r²SCAN gives cubic SiC (3C, F-43m) with 3.12% of the carbon atoms replaced by tellurium (1.5×10²¹ cm⁻³) (periodic arrangement of neutral dopant atoms, cell size and shape as in the undoped r2SCAN bulk) (remark: not checked against measurements) a change in Fermi level penetration into the conduction band caused by the spin–orbit interaction (undoped host, rigid-band model, matched electron concentration) of 0.000 eV.
r2SCAN on HSE06 geometries predicts that the point defect Sc_In in c-indium oxide (charge +1, spin 1/2, on the In site with 6 O at a mean 2.19 Å, about C1 symmetry, nucleus: In with 6 O at 2.14 to 2.35 Å, 2.35 Å from the atom with the most spin, mean of 2 alike) has an e²Qq/h of ¹¹⁵In of 165 MHz and a net spin within the atom's Voronoi cell of -0.002 electrons.
HSE06 (relaxed in HSE06) predicts that the N_O defect in a-In-Ga-Zn-O with a cation ratio of In:Ga:Zn = 2:3:1 (where the removed O had bonds to Ga (1.86 Å), Zn (2.05 Å) and In (2.10 and 2.30 Å)) (remark: a learned potential made the glass; not checked against measurements, and a related check on crystals missed; one site in one model) has a ΔE for filling V_O with ½N2 (q = 0 → -1, EF = E_CBM, negative if favorable) of 0.41 eV and a ΔE for filling V_O with ½N2 (q = +2 → -1, EF = E_CBM, negative if favorable) of 1.03 eV.
HSE gives polar o-Hf0.5Zr0.5O2 co-doped on the cation sublattice with Ga (12.5%) and Ta (12.5%) (unstressed, one Hf12Zr12Ga4Ta4O64 special quasi-random structure, single-domain, long axis labelled 1, positive 3 along the polarization relative to the fluorite parent phase) (remark: not checked against measurements; the polar phase is strongly distorted) a piezoelectric modulus e31 of -4.15 C/m², a piezoelectric modulus e32 of -3.56 C/m², a piezoelectric modulus e15 of -0.68 C/m² and a piezoelectric modulus e24 of 0.38 C/m².
transition-state theory on r2SCAN+rVV10 gives the reaction [C4H9S]* + Mo(NMe2)4 → NMe2* + [C4H9S]Mo(NMe2)3 (Mo(NMe2)4 = tetrakis(dimethylamido)molybdenum) at a full inhibitor layer of butanethiol (bound by BuSH → C4H9S* + ½ H2; 5.6 per nm²), less one molecule per cell, on clean TiN(100) surface (1.78 nm² slab cell, gas phase at 10 Pa) (remark: not checked against measurements; from a constrained structure, not a true saddle; its electronic state is in doubt; the final products' energy is unknown; the reference layer relaxed to a lower form; with estimated vibrations) a lg(r_net / s⁻¹) per site, competing pathways excluded, T = 150 °C of -43.6, a lg(r_net / s⁻¹) per site, competing pathways excluded, T = 250 °C of -36.6 and a lg(r_net / s⁻¹) per site, competing pathways excluded, T = 350 °C of -31.8.
r2SCAN-D4//ωB97X-D3(BJ) gives gaseous TiEtCl (name: chloro(ethyl)titanium) (remark: the singlet is spin-contaminated, so the true gap is probably about twice this) an electronic energy difference (singlet minus triplet) of 0.39 eV.
rev-vdW-DF2 gives the reaction C2H2* → CHC* + H* on Si-terminated Mo5Si3(110) (remark: this method missed its lab check) an activation barrier relative to the adsorbed reactant of 1.62 eV and an energy of the activated complex relative to the reactant in the gas phase of -1.10 eV.
r²SCAN gives a neutral Si vacancy in RuSi (Pm-3m) (removed Si referred to the pure element) (remark: not checked against measurements) a formation enthalpy of 0.21 eV.
r2SCAN+rVV10 predicts that WOCl4 adsorbed on fluorinated α-Al2O3(0001), with 15.3 bridging F per nm² (coverage 0.73 per nm², intact) has a Bader net charge on the adsorbed molecule or its fragments of 0.03 e and a shift in the local vacuum level above the surface upon adsorption of 0.18 eV.
r2SCAN+rVV10//rev-vdW-DF2 predicts that the reaction Nb(CH3O)5(g) + 2 SiH3N(CH3)2(g) → NbSi2(s) + 2 CH3NCH2(g) + 5 CO(g) + 23/2 H2(g) (remark: this method missed its lab check, putting depositions too far uphill) has a ΔE_elec of reaction of 13.63 eV, a thermodynamic driving force as ΔG of reaction at 200 °C, each gas at 1 bar of 1.90 eV, a thermodynamic driving force as ΔG of reaction at 300 °C, each gas at 1 bar of -0.07 eV and a thermodynamic driving force as ΔG of reaction at 400 °C, each gas at 1 bar of -2.04 eV.
ωB97M-V//ωB97X-D3(BJ) predicts that the gas-phase dissociative electron attachment e⁻ + OsO2Cl2 → OsOCl2⁻ + O (remark: not checked against measurements) has a thermochemical threshold at 0 K of 2.05 eV.
r2SCAN-D4//ωB97X-D3(BJ) predicts that the gas-phase ionizing electron–TiH2Cl collision yielding Cl + TiH2⁺ + 2e with the ion in a rearranged structure (remark: not checked against measurements) has a thermochemical threshold at 0 K of 11.70 eV.
HSE gives Os on Hf's site in monoclinic HfO2 (P21/c) (net spin 1 μB at charge +3 and 2 μB at charge +2) a mass-weighted displacement ΔQ between charge states +3 and +2 of 2.16 amu^½ Å and a largest atomic displacement between the +3 and +2 charge states of 0.11 Å.
HSE06 on r2SCAN geometries gives an In atom (bonded to 5 O and 1 H; to 6 O without the defect; 2.44 Å from the defect) at an O vacancy holding one H (charge +1; as H on metal; the missing O was bonded to 4 In; nearest metals In at 2.0 Å, In at 2.4 Å, In at 2.5 Å, In at 2.6 Å and In at 3.2 Å) in a-In-Ga-O (cation ratio In:Ga = 3:1) (remark: such values missed their lab check, which had only other elements; a learned potential made the glass) a C_Q(¹¹⁵In) of 125 MHz.
HSE06 on r2SCAN+rVV10 geometries gives antipolar orthorhombic (Pbca) ZrO2 co-doped with 6.25 cat.% Y and 6.25 cat.% Nb (zero external stress, random alloy modelled by one Zr28Y2Nb2O64 SQS) (remark: not checked against measurements) a calculated bandgap (counting any defect levels) of 4.72 eV.
ωB97M-V//ωB97X-D3(BJ) gives gaseous TiCl3(OCH2CF3) (name: trichloro(2,2,2-trifluoroethoxo)titanium) a Ti 3d contribution to the orbital occupied by the extra electron at the optimized anion geometry of 74 %, a Cl 3p contribution to the orbital occupied by the extra electron at the optimized anion geometry of 15 %, a share of the attached electron's orbital in the relaxed anion not accounted for by the isolated atoms' occupied shells of 9 % and an excess-electron orbital RMS radius (optimised anion) of 1.3 Å.
r2SCAN-D4//PBE0-D3(BJ) gives the gas-phase reaction Ba(tfac)2 → Ba(tfac) + tfac (tfac: trifluoroacetylacetonato) (remark: not checked against measurements) a bond dissociation enthalpy at 298 K of 463.3 kJ/mol.
rev-vdW-DF2 gives the reaction N2H4* → NH2NH* + H* on Ru(0001) a N-H bond length in the transition state (breaking bond) of 1.53 Å, a magnitude of the imaginary vibrational wavenumber at the saddle point, slab kept rigid of 1205 cm-1, a net QTAIM charge on the adsorbate in the transition state of -0.17 e and a ZPE difference between transition state and initial state of -0.26 eV.
rev-vdW-DF2 predicts that the reaction N2H4* → 2 NH2* on Mo(110) precovered with 8.0 O per nm² (1.12 nm² cell) (remark: this method missed its lab check on clean surfaces' barriers) has an activation barrier relative to the adsorbed reactant of 0.56 eV, a reverse activation barrier from the separately adsorbed products of 2.77 eV and a ΔΔE_TS (covered − clean, each vs. gas phase) of 0.26 eV.
r²SCAN predicts that a vacancy of Ga next to a vacancy of N in wurtzite GaN (P63mc) (net spin 1 μB at charge -1 and 0 μB at charge -2) has a mass-weighted displacement ΔQ between charge states -1 and -2 of 1.44 amu^½ Å and a largest atomic displacement between the -1 and -2 charge states of 0.09 Å.
r²SCAN predicts that an O atom (bonded to 2 Ga and 1 Zn; to 1 In, 1 Ga and 1 Zn without the defect; 3.66 Å from the defect) at an O vacancy holding two H (charge 0; as one H on metal and a hydroxyl; the missing O was bonded to 3 In; nearest metals In at 2.0 Å, In at 2.1 Å, In at 2.3 Å, Zn at 3.0 Å and Zn at 3.2 Å) in non-crystalline InGaZnO4 (remark: not checked against measurements; a learned potential made the glass; it may ionize in a larger cell; includes a lasting rearrangement of the glass; with the core hole its sign may differ) has an initial-state O 1s binding energy relative to the average for oxygen in the defect-free film of 0.31 eV and a change in the atom's initial-state O 1s binding energy on introducing the defect of 0.31 eV.
r²SCAN predicts that an H atom (neighbours Zn at 1.66 Å (which has 4 O), In at 2.22 Å (5 O); nearest O at 2.16 and 2.45 Å) with the most spin in its sphere at interstitial H (charge 0; as H on metal; nearest metals Zn at 1.7 Å, In at 2.2 Å, Zn at 2.3 Å, In at 2.6 Å and Zn at 2.9 Å) in a-In-Zn-O (cation ratio In:Zn = 1:1) (remark: a learned potential made the glass; the structure isn't a minimum in HSE06; this form is never the stable one in HSE06) has a s-like net spin within the atom's PAW radius of 0.172 electrons.
ωB97M-V//r2SCAN+rVV10 with a CCSD(T) cluster correction predicts that the reaction O-H* + SiH4 → O-SiH3* + H2 on amorphous Si2N2O slab bearing NH2 (1.7 nm⁻²), OH (3.4 nm⁻²) and NH (3.4 nm⁻²) (simulation cell cross-section 1.18 nm²) (remark: r2SCAN+rVV10 missed its lab check on barriers; its edge-sharing tetrahedra may be unusually reactive; one patch of a glass that a learned potential made; the slab has a lower form) has a transition-state energy relative to the separated reactants of 1.28 eV.
r²SCAN gives oxygen vacancy in amorphous In–Zn–O (In:Zn = 5:1) (remark: a learned potential made the glass; probably too shallow; leaves out levels buried in the valence band; some of its traps are shallow in r2SCAN, and may ionise in a larger cell) a SD over sites of the filled KS defect level, q = 0 of 0.26 eV.